Compound  Space group  System  Method  Remark  Result
(100)-oriented Ga2 Ni5 Sb1 surface  I4/mmm  5.6 Å film  DFT-LDA  doubtful: it includes the strain energy of another functional's geometry  γ_surf 1.8 J m-2
Cu1 Mo1 Ti2  P4/mmm  Mg_{Ti}, 1 in 16  r2SCAN meta-GGA  -  a-axis lattice constant 3.174 angstrom; c lattice constant 6.011 angstrom; avg. dopant–NN distance (14 neighbors) 2.906 angstrom; atomic volume change ΔΩ/Ω0 0.428 %
Se2 Te1 Y2  Immm  P_{Te}, 1 in 7  HSE06 hybrid DFT  doubtful  calculated maximum gap around the Fermi energy 1.200 eV
TiCo4Au  F-43m  Pt substituting for Au, 1 in 4  MS0  doubtful: it includes the strain energy of another functional's geometry  energy of substitution -0.6 eV
Ti5C4O  R-3m  N substituting for C (site 1 of 2), 1 in 16  r2SCAN meta-GGA  -  density of states within about 0.4 eV of the Fermi energy 0.381 states/eV per atom
Ag2Al3  R-3m  -  PET-OMat-S (machine-learned potential)  -  ΔHf -0.1 eV/atom
(100)-oriented As2 Ta1 surface  I4/mmm  10.2 Å film  r2SCAN+SOC  doubtful: it includes the strain energy of another functional's geometry  γ_surf 1.2 J m-2
K1 O2 Rh1  R-3m  -  M06-2X  -  calculated maximum gap around the Fermi energy 7.054 eV; calculated energy gap between occupied and unoccupied states 7.054 eV